Simulation summary

DFT-PBEsol gives β-ditantalum nitride a compression modulus of 304 GPa. In the lab, Ta2N (phase not stated) shows a bulk modulus of 360 GPa.
PET-MAD-S 1.6 (machine-learned potential) predicts that trigonal Ta6CN2 (#149) has a compression modulus of 244 GPa.
MACE-MPA-0 (machine-learned potential) predicts that monoclinic VMoPt4 (#12) has a compression modulus of 268 GPa.
DFT-PBE predicts that tetragonal SnPbF4 (#123) has a compression modulus of 79 GPa.